| Formula | Space group | Case | Functional | Remark | Harmonic mean of the directional hole effective masses [m₀] |
|---|---|---|---|---|---|
| Sc2AlInN4 (scandium aluminum indium nitride) | Imma | Imma ordering, 62% unlike pairs | rev-vdW-DF2 | doubtful | 0.525 |